β-Si3N4 (P63/m), Ge on Si's site next to a vacancy of N, charge -2, spin 1/2, on the N site with 3 Si at a mean 1.74 Å, about Cs symmetry, nucleus: N with 3 Si at 1.71 to 1.75 Å, 4.63 Å from the atom with the most spin, mean of 2 alike
functional: DD-PBE0 on HSE06 geometries
isotropic ¹⁴N hyperfine coupling a: 2.22 MHz
axial ¹⁴N hyperfine coupling b (A∥ = a + 2b): 0.18 MHz
quadrupole coupling eQVzz/h of ¹⁴N: -2.13 MHz
net spin on the atom (in its Voronoi cell): 0.005 electrons

monoclinic HZO (HfZrO4) (Pc), vacancy on the O sublattice (V_O), polar orthorhombic phase, Hf and Zr in alternate (001) planes, charge 0, on the O site with 2 Hf at 2.12 to 2.24 Å and 2 Zr at 2.15 to 2.26 Å, atom: O with 2 Hf at 2.10 to 2.17 Å and 2 Zr at 2.17 to 2.33 Å, 2.4 Å from the defect
functional: HSE06 ΔSCF on r²SCAN geometries
remark: such values missed their lab check
core-level O 1s binding-energy shift (relative to the same site in the perfect crystal): 0.08 eV
core-level O 1s binding-energy shift (relative to the mean over O's sites in the perfect crystal): 0.33 eV

bare W(110), reaction [C2H6N]* + HfCp(OMe)3 → OMe* + [C2H6N]Hf(C5H5)(OMe)2 (HfCp(OMe)3 = (cyclopentadienyl)trimethoxohafnium) at a full inhibitor layer of bis(dimethylamino)dimethylsilane (bound by SiMe2(NMe2)2 → SiC4H12N* + C2H6N*; 1.3 per nm²), 1.48 nm² cell
functional: optB88-vdW//r²SCAN+rVV10
remark: not checked against measurements; a structure isn't fully relaxed; from a constrained structure, not a true saddle
transition-state energy (relative to the separated reactants): 1.00 eV
activation barrier (from the adsorbed state): 1.79 eV

C-type yttrium oxide, yttrium–oxygen divacancy (V_Y–V_O), lowest-energy configuration for each charge state
functional: r2SCAN meta-GGA
remark: a doubtful electronic state; not checked against measurements
relaxation volume (charge -3, Fermi level at the valence band top): 13.4 Å³
relaxation volume (charge -3, Fermi level at the conduction band bottom): 0.4 Å³
slope of the formation energy with tensile biaxial strain in the (001) plane (charge -3, Fermi level at the valence band top, minimum over orientations): -127 meV/%
slope of the formation energy with tensile biaxial strain in the (001) plane (charge -3, Fermi level at the valence band top, maximum over orientations): -119 meV/%
slope of the formation energy with tensile strain under uniaxial stress along [110] (charge -3, Fermi level at the valence band top, minimum over orientations): -103 meV/%
slope of the formation energy with tensile strain under uniaxial stress along [110] (charge -3, Fermi level at the valence band top, maximum over orientations): 1 meV/%

wurtzite AlN containing 41.7 at.% scandium relative to total cations, ε = -1% (biaxial), (0001) film, Al28Sc20N48 SQS supercell, collective wurtzite-to-wurtzite inversion via the layered-hexagonal geometry
functional: DFT (PBEsol)
remark: the same calculation in r2SCAN+rVV10 missed its lab check; real films switch at far lower fields
intrinsic coercive field from the path's steepest slope (forward): 18.1 MV/cm
intrinsic coercive field from the path's steepest slope (backward): 18.3 MV/cm

V_O–H complex near the a-HfO2/a-InGa3Zn2O8 interface, a-HfO2 side of interface 1, d = 2.0 Å
functional: r2SCAN meta-GGA
remark: one site in one model; includes a wider rearrangement of the stack; a lower structure may be missing; the passivant doesn't stay bonded at the defect; not checked against measurements
passivation reaction energy (negative if exothermic) exchanging atoms with H2 molecules (Fermi level at mid-gap of amorphous InGa3Zn2O8): -2.31 eV

TaN (P-6m2), dissolved Si, rich limits set by the pure elements or spontaneous vacancies, ignoring other compounds
functional: optB86b-vdW on r²SCAN geometries
remark: not checked against measurements
equilibrium activation energy of diffusion as an interstitial, from its most stable site (Ta-rich): 7.83 eV
equilibrium activation energy of diffusion as an interstitial, from its most stable site (N-rich): 9.96 eV

a free-standing (-101) film of 8 cation layers cut from monoclinic (P21/c) HfO2, with 3 HCl taken up on each face per 35 Å² cell
functional: PBEsol on r²SCAN+rVV10 geometries
remark: not checked against measurements; some molecules are loosely bound and turn easily; sensitive to the arrangement of H
magnitude of the difference between its faces' vacuum levels: 0.00 eV